DFT results

When Be3 Ge4 Mg1 P8 (space group C2, no. 5) is calculated with HSE06 hybrid DFT, the volume is 18.5 Å³/atom. We ran HISS on a W atom occupying a Mn lattice site in Mn1 Se4 Ta2 (space group P1̄, no. 2) (1 out of 4) and found that its net spin moment of the cell is 5.195 μB and its largest spin moment on one atom is 4.439 μB. We ran HISS on a Ca atom occupying a La lattice site in Hf1 La3 Sb5 (space group P6₃/mcm, no. 193) (1 out of 12) (remark: doubtful: the average over energy may be far from the value at the Fermi level itself, and can even change the other way) and found that its density of states within about 0.4 eV of the Fermi level is 0.269 states/eV per atom. We ran HSE06+D3 on Al3 Ga1 S2 Se2 (space group Cm, no. 8) and found that its volume is 25.2 Å³/atom. We ran N12 on a Pb atom occupying a Sn lattice site (site 1 of 3) in Ge1 Si6 Sn3 (space group Cm, no. 8) (1 out of 9) and found that its calculated gap between filled and empty levels is 0.121 eV. We ran PBEsol+DMFT on Co2 P2 Y1 (space group P4/nmm, no. 129) and found that its largest lasting moment of a d shell in the paramagnet is 0.327 μB, its largest instantaneous moment of a d shell is 1.416 μB and its mass enhancement of the quasiparticles is 1.440. When neutral As on the Sb site in As2 B4 P1 Sb1 (space group Pmm2, no. 25) (32-atom cell, chemical potentials of the pure elements) is calculated with MACE-MPA-0 (machine-learned potential), the formation energy is -0.87 eV. We ran HSE06 hybrid DFT on Ir2 Ti2 Y1 (space group I4/mmm, no. 139) and found that its density of states within about 0.2 eV of the Fermi level is 0.765 states/eV per atom. When a neutral Ba vacancy in BaFeCoP2 (space group I-4m2) (25-atom cell, from the pure elements) is calculated with rev-vdW-DF2 (remark: doubtful: it includes the strain energy of another functional's geometry), the formation energy is 2.66 eV. We ran HSE06 hybrid DFT on Mg3ZnN (space group Pm-3m) and found that its volume is 15.6 Å³/atom. We ran r2SCAN+rVV10 on a (101) slab of iron indium selenide (FeIn₂Se₄) (space group I4̄2m, no. 121) (film thickness 5.1 Å) and found that its ionization potential is 5.23 eV. We ran DFT (PBEsol) on Ag1 Sr2 Zn1 (space group P4/mmm, no. 123) and found that its density of states within about 0.2 eV of the Fermi level is 0.796 states/eV per atom, its mean Fermi velocity is 4.943 10⁵ m/s, its shear modulus (Hill average) is 18.54 GPa, its Young's modulus (Hill average) is 46.41 GPa, its elastic constant C11 is 51.96 GPa and its elastic constant C12 is 21.16 GPa. We ran r2SCAN meta-GGA on Sb substituting for Te (next to 6 Pb) in PbSnSeTe (space group R-3m) (1 in 8) and found that its lattice constant a is 4.416 Å, its lattice constant c is 43.45 Å, its mean distance from the doped site to its 6 nearest neighbours is 3.133 Å and its change in volume per atom is -1.054 %. When neutral interstitial S in Cd5 S1 Te5 Zn1 (space group Pmm2, no. 25) (24-atom supercell) is calculated with vdW-DF-cx, the calculated widest gap near the Fermi level is 0.529 eV and the calculated gap between filled and empty levels is 0.529 eV. When rhombohedral strontium uranate(112̄0) surface (film thickness 5.8 Å) is calculated with r2SCAN meta-GGA, the surface energy is 0.99 J/m2. We ran DFT-LDA on Bi3 Sb1 Sc4(110) surface (space group P2/c, no. 13) (film thickness 10.6 Å) and found that its density of states within about 0.2 eV of the Fermi level is 0.208 states/eV per atom.